We ran r2SCAN on Ru5FeZr2B2 (space group P4/mbm) (remark: metallic, and in good metals electrons carry most of the heat) and found that its B/G is 1.90, its longitudinal sound velocity is 6.61 km s⁻¹, its transverse sound velocity is 3.68 km s⁻¹, its mean sound speed is 4.10 km s⁻¹, its Debye temperature (Θ_D) is 516 K and its κ_ph,min is 1.4 W/(m K).
When NbW2Mo3 (space group Imma) is calculated with r2SCAN, the reflectivity (450 nm) is 59 %, the reflectivity (550 nm) is 58 %, the reflectivity (633 nm) is 60 % and the reflectivity (650 nm) is 60 %.
When AlMnNd3S7 (space group P6_3) is calculated with HSE06 (remark: 4f levels left out), the calculated smallest valence-to-conduction band separation at the same k-point is 2.99 eV.
When La4GeAs2Te (space group P2/m) is calculated with HSE06, the calculated band gap is 0.00 eV.